compound, case, method, remark, result
*Ti(NH₂)Br → *Ti(NH₂) + *Br on the N/Ti-terminated TiN(100) facet, -, r2SCAN+rVV10//rev-vdW-DF2, this method puts whole depositions too far uphill, reaction energy (each species adsorbed separately) 1.43 eV
otherwise clean Si0.5Ge0.5(001)-2×1, "reaction H* + H* → H2(g) (recombinative desorption) at neighbouring atoms of two dimers in one row (Si-H and Si-H), 2.46 nm² cell", rev-vdW-DF2//r2SCAN+rVV10, not checked against measurements; one random arrangement of the alloy, "reaction energy (to the separated products) 1.57 eV; reaction energy (to the adsorbed products, before desorption) 1.51 eV; desorption energy of the gaseous product 0.06 eV"
the reaction Al(CH3)2Cl* + TaCl5* → Al(CH3)2Cl2* + TaCl4* on Al-terminated Al3Ta(110), -, rev-vdW-DF2, this method puts whole depositions too far uphill; the program warned about an electronic state, reaction energy (each species adsorbed separately) -0.74 eV
"Mo (110), bare", "reaction Ru(EtCp)2 → Ru(EtCp)* + EtCp* (Ru(EtCp)2 = bis(ethylcyclopentadienyl)ruthenium) at a full inhibitor layer of acetic acid (bound by AcOH → C2H3O* + O* + ½ H2; 3.9 per nm²), 1.54 nm² surface unit cell", rev-vdW-DF2//r2SCAN+rVV10, "not checked against measurements; a product has no bond to the surface, and might desorb; its electronic state is in doubt", reaction energy (from the separated reactants to the adsorbed products) 0.42 eV
the reaction cyclo[C(CH2CH3)CH(O)CHCHCHCH]* → PhEt* + O* on Ru(10-15), PhEt: ethylbenzene, r2SCAN+rVV10//rev-vdW-DF2, not checked against measurements, reaction energy (each species adsorbed separately) -1.53 eV
amorphous SiO₂ with 4.1×10¹⁴ OH/cm², "reaction O-H* + HfCp(NMe2)3 → O-Hf(C5H5)(NMe2)2* + HNMe2 (HfCp(NMe2)3 = (cyclopentadienyl)tris(dimethylamido)hafnium) at a full inhibitor layer of butylphosphonic acid (bound by BuPO3H2 + OH* → PC4H10O3* + H2O; 3.4 per nm²), 1.45 nm² surface unit cell", ωB97M-V//r2SCAN+rVV10, not checked against measurements; one patch of a glass that a learned potential made; the separated products may be too high; the slab has a lower form, reaction energy (from the separated reactants to the separated products) -0.09 eV
the reaction TiI* → Ti* + I* on Al-terminated Al3Ti(110), -, RPBE//rev-vdW-DF2, this method puts whole depositions too far uphill, reaction energy (each species adsorbed separately) 0.89 eV
HBr* ⟶ Br* + H* dissociation on the Si-terminated (111) facet of TiSi₂ (C54 phase), -, RPBE//rev-vdW-DF2, not checked against measurements, reaction energy (each species adsorbed separately) -0.99 eV
the reaction Al(N(CH3)2)F2* → Al(N(CH3)2)F* + F* on Al-terminated γ-TiAl(110), -, optB88-vdW//rev-vdW-DF2, this method puts whole depositions too far uphill, reaction energy (each species adsorbed separately) 0.53 eV
"W (110), bare", "reaction Hf(MeCp)2Me(OMe) → C14H19HfO* + H* (by C-H scission; Hf(MeCp)2Me(OMe) = methoxo(methyl)bis(methylcyclopentadienyl)hafnium) at a full inhibitor layer of ethanol (bound by EtOH → C2H5O* + ½ H2; 6.7 per nm²), 1.48 nm² surface unit cell", optB88-vdW//r2SCAN+rVV10, "not checked against measurements; a product has no bond to the surface, and might desorb; the inhibitors move aside, over an unknown barrier", reaction energy (from the separated reactants to the adsorbed products) 0.62 eV
splitting of chemisorbed C₂H₄ into adsorbed CH₂CH and a hydrogen adatom on Al-terminated θ-CuAl₂(001), -, rev-vdW-DF2, not checked against measurements, reaction energy (each species adsorbed separately) 0.08 eV
*HCN → *CH + *N on the Al/Rh-terminated RhAl(110) facet, -, rev-vdW-DF2, not checked against measurements, reaction energy (each species adsorbed separately) 0.77 eV
"Si(110), with one H on each top Si atom", "reaction Si-H* + GeH4 → Si-GeH3* + H2, 1.25 nm² cell", rev-vdW-DF2//r2SCAN+rVV10, not checked against measurements, "reaction energy (from the separated reactants to the separated products, with the product in its lowest form found) -0.24 eV"
amorphous Si₃N₄ with 4.3 NH₂ and 4.3 NH per 100 Å² of surface, "reaction N-H* + Ru(cymene)(chd) → N-Ru(cymene)(chd·H)* (Ru(cymene)(chd) = (1,3-cyclohexadiene)(p-cymene)ruthenium) at a full inhibitor layer of acetylacetone (enol) (bound by Hacac + NH2* → C5H7O2* + NH3; 3.4 per nm²), less one molecule per cell,, 1.16 nm² surface unit cell", optB88-vdW//r2SCAN+rVV10, not checked against measurements; a spectator ligand has slipped on or left its metal; its edge-sharing tetrahedra may be unusually reactive; one patch of a glass that a learned potential made; other bonds change too; the slab has a lower form, reaction energy (from the separated reactants to the adsorbed products) 0.37 eV
amorphous HfO₂ with 6.7×10¹⁴ OH/cm², "reaction OH* + nPrCOOH → C4H7O2* + H2O (nPrCOOH = butanoic acid), 1.19 nm² surface unit cell", r2SCAN+rVV10, not checked against measurements; one patch of a glass that a learned potential made; other bonds change too, reaction energy (from the separated reactants to the adsorbed products) -1.69 eV; reaction energy (from the separated reactants to the separated products) -0.45 eV; desorption energy of the gaseous product 1.24 eV
CHCCCH₂CHCO(ads) → CHCH₂CCCH(ads) + CO(ads) on Rh(211), -, RPBE//rev-vdW-DF2, not checked against measurements, reaction energy (each species adsorbed separately) -0.51 eV